Task: estimate the DFT (r2SCAN) result for BaAuGa2Si [Imm2].
Answer: density of states at the Fermi energy including spin-orbit interaction 0.34 per eV per atom

Q: What does DFT (r2SCAN) give for Fe2PtCu [I4/mmm]?
A: The density of states at the Fermi energy including spin-orbit interaction is 0.59 per eV per atom and the cohesion energy calculated with SO coupling is 4.69 eV/atom.

Task: estimate the DFT (r2SCAN) result for Pd5Pt2Ga3 [C2/m].
Answer: density of states at the Fermi energy including spin-orbit interaction 0.29 per eV per atom

Q: What does DFT (r2SCAN) give for Ba4SrGa5Sn [P-6m2]?
A: The density of states at the Fermi energy including spin-orbit interaction is 0.30 per eV per atom.

Q: What does DFT (r2SCAN) give for La2PdPt [R-3m]?
A: The density of states at the Fermi energy including spin-orbit interaction is 0.54 per eV per atom.

Q: What does DFT (r2SCAN) give for RhInSn [I4/mmm]?
A: The density of states at the Fermi energy including spin-orbit interaction is 0.53 per eV per atom.

Task: estimate the r²SCAN+rVV10 result for InGaBi2 [I-42d].
Answer: density of states at the Fermi energy including spin-orbit interaction 0.09 per eV per atom

Q: What does DFT (r2SCAN) give for Ti2Ta3B6 [Cmmm]?
A: The density of states at the Fermi energy including spin-orbit interaction is 0.20 per eV per atom and the cohesion energy calculated with SO coupling is 7.17 eV/atom.

Q: What does DFT (r2SCAN) give for Nb2PtGa [P4/mmm]?
A: The density of states at the Fermi energy including spin-orbit interaction is 0.69 per eV per atom.

Task: estimate the DFT (r2SCAN) result for CaGaSn [P63/mmc].
Answer: density of states at the Fermi energy including spin-orbit interaction 0.10 per eV per atom

Task: estimate the DFT (r2SCAN) result for Ag7Au2 [P-31m].
Answer: density of states at the Fermi energy including spin-orbit interaction 0.26 per eV per atom

Q: What does DFT (r2SCAN) give for BaAu6Al4 [P1]?
A: The density of states at the Fermi energy including spin-orbit interaction is 0.27 per eV per atom.

Task: estimate the DFT (r2SCAN) result for Au4SiSb [P-1].
Answer: density of states at the Fermi energy including spin-orbit interaction 0.28 per eV per atom

Q: What does DFT (r2SCAN) give for Ta4Mo3 [I4/mmm]?
A: The density of states at the Fermi energy including spin-orbit interaction is 0.86 per eV per atom.

Q: What does DFT (r2SCAN) give for Ta2Al3 [Fdd2]?
A: The density of states at the Fermi energy including spin-orbit interaction is 0.53 per eV per atom and the cohesion energy calculated with SO coupling is 5.42 eV/atom.

Task: estimate the DFT (r2SCAN) result for V3IrN [Cmcm].
Answer: density of states at the Fermi energy including spin-orbit interaction 0.77 per eV per atom and cohesion energy calculated with SO coupling 5.86 eV/atom